DFT results

When an O vacancy (charge +1; the missing O was bonded to 3 In; nearest metals In at 2.1 Å, In at 2.5 Å, In at 2.6 Å, In at 3.1 Å and In at 3.3 Å) in amorphous In-Zn oxide (In:Zn = 5:1) is calculated with LAK on r2SCAN geometries (remark: not checked against measurements; a learned potential made the glass; it may ionize in a larger cell; this form is never the stable one in HSE06), the rms width of the whole ESR spectrum from In, Ga and H hyperfine coupling is 382.0 mT, the overall ESR hyperfine broadening from In, Ga and H nuclei (standard deviation σ, single dominant nucleus excluded) is 36.6 mT and the spin PR (fraction of the ~170-atom supercell) is 0.051.

We ran ωB97M-V/SMD//B3LYP-D4 with no outer waters and a literature proton hydration energy on the aqueous half-reaction [RuO2(OH)(H2O)2]⁺ + H2O + 2 e⁻ ⇌ [Ru(OH)5(H2O)]⁻ (remark: this method missed its lab check; the method's mean absolute error on like measurements is 0.49 V; a closed shell was kept, though an open one is lower) and found that its standard reduction potential vs. SHE is 1.25 V.

When rock salt Al0.75Sc0.25N with Mg on 6.25% of the cation sites and compensating vacancies on 2.08% of the N sites (stress-free, one quasi-random Al33Sc12Mg3N47 cell) is calculated with r2SCAN (remark: the same calculation in r2SCAN+rVV10 missed its lab check), the ΔE relative to wurtzite is 149.6 meV per formula unit.

When the reaction 2 Al(CH3CH(CH2)CH3)3(g) + Cu(acac)2(g) → CuAl2(s) + 2 Hacac(g) + 6 CH3C(CH2)CH3(g) + 2 H2(g) (Hacac: acetylacetone (enol), acac: acetylacetonate) is calculated with r2SCAN+rVV10//rev-vdW-DF2 (remark: this method missed its lab check, putting depositions too far uphill), the reaction energy (electronic) is 3.17 eV, the Gibbs free energy of reaction at 200 °C and 1 bar partial pressure of each gas is -2.64 eV, the Gibbs free energy of reaction at 300 °C and 1 bar partial pressure of each gas is -3.70 eV and the Gibbs free energy of reaction at 400 °C and 1 bar partial pressure of each gas is -4.75 eV.